Calculated properties

- Sc2Si (P-62m, hexagonal): r²SCAN mean ε2 over 800–2500 nm (interband only, no Drude term) 16